DFT results

Ti3In2Se6 (C2/m), (010) surface, 16.0 Å film | r2SCAN | surface energy per unit area 0.52 J m⁻²
Ca2Pd2Au3 (C2/m), (001) surface, 19.2 Å film | r2SCAN | surface energy per unit area 1.13 J m⁻²